Simulation summary

isolated slab with 8 metal-atom layers built from bulk P42/nmc ZrO2 in the (112) orientation, Miller indices referred to a 3.6 × 3.6 × 5.2 Å cell, 1 HF adsorbed per 37 Å² surface cell on each side
functional: r²SCAN+rVV10
remark: not checked against measurements
E(parent bulk) − E(monoclinic P21/c bulk): 60.9 meV per cation

isolated slab with 8 metal-atom layers built from bulk P42/nmc HfO2 in the (100) orientation, indexing cell: 3.6 × 3.6 × 5.2 Å, in-plane lattice: relaxed, reference area: as cut, surfaces: bare
functional: one-shot HSE06 on r²SCAN+rVV10 orbitals and geometries
remark: not checked against measurements
E(parent bulk) − E(monoclinic P21/c bulk): 155.5 meV per cation

a free-standing (101) film of 8 cation layers cut from polar orthorhombic (Pca21) Hf0.5Zr0.5O2, polar axis c, Hf and Zr in alternate planes, 1×2 cell, with 1 × (F⁻ added on the positive face and O replaced by F on the negative face) per 74 Å² cell
functional: LDA on r²SCAN+rVV10 geometries
remark: not checked against measurements
E(parent bulk) − E(monoclinic P21/c bulk): 43.3 meV per cation
vacuum level difference between the polar faces (positive minus negative): -0.52 eV